At the r2SCAN+rVV10 level, rhombohedral Co5Pd3 in No. 160 (at 5 GPa) shows a near-Fermi-level density of states (DOS, window half-width ≈ 0.2 eV) of 0.817 states/eV per atom, a degree of spin polarisation around EF of -65.30 % and a highest spin moment of any atom of 2.141 μB.
According to HSE06, orthorhombic Co3Fe3Pt2 in No. 69 (-1.5% biaxial strain in the (010) plane) (remark: doubtful: the cells may be in different spin or electronic states, so their differences needn't come from the stated change) has a near-Fermi-level density of states (DOS, window half-width ≈ 0.2 eV) of 0.345 states/eV per atom, a degree of spin polarisation around EF of -55.39 % and a highest spin moment of any atom of 3.363 μB.
According to PBEsol, rhombohedral NdOPZn in No. 166 has a near-Fermi-level density of states (DOS, window half-width ≈ 0.2 eV) of 2.431 states/eV per atom, a degree of spin polarisation around EF of 99.83 % and a highest spin moment of any atom of 2.881 μB.
At the HSE06 level, CaAs in P63/mmc (started as NiAs type) shows a near-Fermi-level density of states (DOS, window half-width ≈ 0.2 eV) of 0.586 states/eV per atom and a mean carrier speed at the Fermi energy of 6.277 10⁵ m/s.
According to r2SCAN, tetragonal Fe3Ni5 in No. 123 has a near-Fermi-level density of states (DOS, window half-width ≈ 0.2 eV) of 0.616 states/eV per atom, a degree of spin polarisation around EF of -57.68 % and a highest spin moment of any atom of 2.926 μB.
At the rev-vdW-DF2 level, B1 tantalum carbide (-3.6% biaxial strain in the (111) plane, other dimensions held) shows a near-Fermi-level density of states (DOS, window half-width ≈ 0.2 eV) of 0.282 states/eV per atom, a mean carrier speed at the Fermi energy of 10.33 10⁵ m/s, a strain energy of 77.57 meV/atom and an average in-plane stress (tensile positive) of -33.98 GPa.
According to MS-B86bl, A15 AuV3 (-1% uniaxial strain along [110]) has a near-Fermi-level density of states (DOS, window half-width ≈ 0.2 eV) of 1.610 states/eV per atom.
According to PBEsol, monoclinic Ni6Pd2Pt in No. 12 has a near-Fermi-level density of states (DOS, window half-width ≈ 0.2 eV) of 1.603 states/eV per atom, a degree of spin polarisation around EF of -75.36 % and a highest spin moment of any atom of 0.793 μB.